Crystal; Space group; Case; Functional; Energy relative to the unstrained cell [meV/atom]; Mean in-plane stress, positive in tension [GPa]
MgBeSn2P2As2; P1; +2% biaxial strain in the (001) plane; PET-OMat-S (machine-learned potential); 5.097; 1.637
Ge2N2O; Imm2; +1.6% biaxial strain in the (001) plane; r2SCAN; 4.582; 3.534